DFT results

When N_O in a-InGaZnO4 (at the oxygen site whose three bonds to indium measured 2.05, 2.06 and 2.12 Å before defect formation) is calculated with DD-PBE0 (remark: a learned potential made the glass; not checked against measurements, and a related check on crystals missed; a single hole may be bound too weakly; one site in one model), the (0/-1) CTL below the CBM is 0.97 eV and the (0/-1) CTL above the VBM is 2.38 eV.